Computed values

LAK on r²SCAN geometries predicts that a Zn atom (bonded to 4 O; 3.73 Å from the defect) at an O vacancy holding one H (charge +1; as H on metal; the missing O was bonded to 4 Zn; nearest metals Zn at 1.9 Å, Zn at 2.0 Å, Zn at 2.0 Å, Zn at 2.6 Å and In at 3.0 Å) in amorphous In-Zn mixed oxide with a molar In-to-Zn ratio of 1:5 (remark: such values missed their lab check; a learned potential made the glass) has a C_Q(⁶⁷Zn) of 15.8 MHz.
LAK on r²SCAN geometries gives a Zn atom (bonded to 4 O; 3.89 Å from the defect) (the higher in coupling of 2 such) at an O vacancy with one H 4.2 Å away (charge -1; as H on metal; the missing O was bonded to 1 In and 3 Zn; the metals nearest to the vacant site are Ga at 1.5 Å, In at 1.8 Å, Zn at 2.5 Å, Zn at 2.6 Å and Zn at 3.3 Å) in amorphous phase of In-Ga-Zn-O with 1:1:4 cation stoichiometry (remark: such values missed their lab check; a learned potential made the glass; metals trap two of the electrons, and in HSE06 such forms are almost never as stable as charge +1) a C_Q(⁶⁷Zn) of -21.8 MHz.